1. a single Zr adatom on bare α-quartz SiO2(0001), closed by siloxane bridges: r²SCAN+rVV10 shortest distance to an O atom at the transition state of the lowest-barrier hop 2.61 Å, height h at the TS of the most favorable hop, above the top atom of the clean surface 2.49 Å, Bader charge at the saddle point of the lowest-barrier hop 0.15 e, adatom local spin magnetic moment, magnitude, by Hirshfeld analysis at the saddle of the minimum-barrier hop 3.63 μ_B